First-principles data

compound	space group	case	method	remark	result
chalcopyrite MgSiN$_{2}$	I-42d, No. 122	[110] axis strained uniaxially by +1%	PET-OMAD-S+D3(BJ) (machine-learned potential)	-	energy relative to the unstrained cell 0.554 meV/atom; uniaxial stress, positive in tension 1.661 GPa
GaAlAsSb	R3m, No. 160	sheared by +4.5% between the [0001] and [1-100] axes	DFT (PBE)	-	energy relative to the unstrained cell 4.761 meV/atom; shear stress 1.240 GPa
wurtzite GaN	-	sheared by +1.5% between the [1-100] and [0001] axes	DFT (PBEsol)	-	energy relative to the unstrained cell 0.735 meV/atom; shear stress 1.382 GPa
VCo2NiSi2	Pmc21	+2.4% biaxial strain in the (001) plane, other dimensions held	DFT (PBE)	doubtful	energy relative to the unstrained cell 17.78 meV/atom
In$_{5}$Cl$_{9}$	R-3c, No. 167	biaxially strained by +2.4% in the (0001) plane	DFT (PBEsol)	-	energy relative to the unstrained cell 2.701 meV/atom; mean in-plane stress, positive in tension 0.734 GPa
Mg$_{2}$Cd$_{2}$SeTe$_{3}$	Fmm2, No. 42	+2.4% (001) biaxial strain, out-of-plane dimension fixed	DFT (PBEsol)	-	energy relative to the unstrained cell 9.176 meV/atom; mean in-plane stress, positive in tension 1.924 GPa
GeSi$_{2}$	P-3m1, No. 164	biaxially strained by -2% in the (0001) plane	DFT (PBEsol)	-	energy relative to the unstrained cell 11.28 meV/atom; mean in-plane stress, positive in tension -4.395 GPa
trigonal Y$_{2}$O$_{2}$S	-	biaxially strained by -1% in the (11-20) plane	PET-OMat-S (machine-learned potential)	-	energy relative to the unstrained cell 2.150 meV/atom; mean in-plane stress, positive in tension -2.089 GPa
Mn$_{3}$TeO$_{6}$	R-3, No. 148	biaxially strained by -1.5% in the (11-20) plane	PET-OMat-S (machine-learned potential)	not the ground state	energy relative to the unstrained cell 3.465 meV/atom; mean in-plane stress, positive in tension -2.945 GPa
Cd$_{2}$Zn$_{2}$S$_{3}$Se	R3m, No. 160	[0001] axis strained uniaxially by +1.5%	SevenNet-0+D3(BJ) (machine-learned potential)	-	energy relative to the unstrained cell 1.297 meV/atom; uniaxial stress, positive in tension 1.216 GPa
perovskite KNiF$_{3}$	Pm-3m, No. 221	biaxially strained by +0.8% in the (001) plane	DFT (PBEsol)	doubtful	energy relative to the unstrained cell 0.588 meV/atom; mean in-plane stress, positive in tension 1.361 GPa
CsCl-type CoAl	-	biaxially strained by +0.5% in the (001) plane	CHGNet 0.3.0 (machine-learned potential)	-	energy relative to the unstrained cell 0.371 meV/atom; mean in-plane stress, positive in tension 1.037 GPa
Ga$_{2}$Al$_{2}$AsSb$_{3}$	R3m, No. 160	biaxially strained by -1.5% in the (0001) plane	DFT (PBEsol)	-	energy relative to the unstrained cell 4.881 meV/atom; mean in-plane stress, positive in tension -1.879 GPa
PbSiGe$_{2}$	P3m1, No. 156	biaxially strained by -2% in the (11-20) plane	MACE-MPA-0 (machine-learned potential)	-	energy relative to the unstrained cell 6.626 meV/atom; mean in-plane stress, positive in tension -2.040 GPa
AgAlTe2	I-42d	+2.25% biaxial strain in the (001) plane, other dimensions held	SevenNet-l3i5+D3(BJ) (machine-learned potential)	-	energy relative to the unstrained cell 9.049 meV/atom; mean in-plane stress, positive in tension 2.032 GPa
2H-WSe$_{2}$	-	biaxially strained by +2.4% in the (0001) plane	optB88-vdW	-	energy relative to the unstrained cell 15.85 meV/atom; mean in-plane stress, positive in tension 4.762 GPa